According to r²SCAN, migration of the Ti(Hf)–V(Hf) pair in monoclinic HfO2 (net charge -4) has a migration barrier (along [0 0 1]) of 2.37 eV, a top of the highest hop in which the guest moves of 2.37 eV, a upper bound on the migration barrier (within the (1 0 0) plane) of 2.91 eV and a upper bound on the migration barrier (in all three dimensions) of 3.90 eV. At the r²SCAN level, interstitial Ta (Ta(i)) diffusion in corundum Al2O3 (doubly positive, unpaired electrons: 1) (remark: this method missed its lab check) shows a migration barrier (along [0 0 1]) of 2.78 eV. According to CCSD(T) embedded in RPA+, interstitial Fe (Fe(i)) diffusion in 3C-SiC (net charge 0, unpaired electrons: 2) (remark: It changes RPA+ by unusually much, and no larger region or basis confirmed that; this method missed its lab check) has a migration barrier (in all three dimensions) of 3.13 eV.